First-principles data

When MoSi2-type AlAu2 (space group No. 139) is calculated with PET-OMat-S (machine-learned potential) (remark: without LO-TO splitting), the ω_max(Γ) is 182 cm^-1.
We ran PET-OMat-S (machine-learned potential) on zinc-blende AlP (space group No. 216) (remark: without LO-TO splitting) and found that its ω_max(Γ) is 428 cm^-1. Experimentally, AlP (F-43m) has a zone-centre TO phonon of 54.5 meV, or 440 cm⁻¹ (zincblende).